DFT results

crystal & system & theory & remark & offset of the solid's Fermi-referenced Hf 4f binding energy from the vacuum-referenced Hf 4f ionization energy of gaseous HfF₄ [eV] \\
\hline
metal-insulator-metal stack of monoclinic (010) HfO₂ with (001) TiN electrodes and an additional oxygen dose of 7.5 × 10¹⁴ atoms/cm² & Hf atom (bonded to 7 O at 2.08 to 2.26 Å; 5.5 Å into the monoclinic HfO2(010) from the electrode's outer plane) in a stack & PBEsol ΔSCF on r2SCAN geometries & atoms' shifts narrowly missed their lab check; one small model of the interface; the oxide's binding energies are probably too high & -8.52 \\
amorphous HfO₂ film with W(110) top and bottom electrodes and 6.2 × 10¹⁴ cm⁻² of extra oxygen & Hf atom (bonded to 6 O at 2.01 to 2.16 Å; 3.4 Å into the amorphous HfO2 from the electrode's outer plane) in a stack & LAK ΔSCF on r2SCAN geometries & atoms' shifts narrowly missed their lab check; one small model of the interface; the stack has a lower, rebuilt form; a final state screened by an electron from the metal, up to 1 eV under the poorly screened one; the oxide's binding energies are probably too high & -8.16 \\